Mg1 O7 S2 (P-1), vanadium-on-S substitution (4-fold site), on 1 of 8 sublattice sites; GW (G₀W₀@r²SCAN); calculated gap between filled and empty levels 3.689 eV
Ag2 Cr3 S8 Ta1 (P2/m); BLYP (remark: not the ground state); calculated gap between filled and empty levels 0.114 eV
Si3 Sn2 (I-4m2), neutral Sn-on-Si antisite defect (site 1 of 3), supercell of 30 atoms; r²SCAN+SOC; calculated gap between filled and empty levels 0.101 eV
HfSe3 (P21/m), Nb substituting for Se (site 1 of 3), 1 in 24; r²SCAN+D3(BJ); calculated gap between filled and empty levels 0.000 eV